First-principles data

Within evGW@r²SCAN, GaRbAsH (P3m1, no. 156) is found to have a calculated bandgap of 2.28 eV.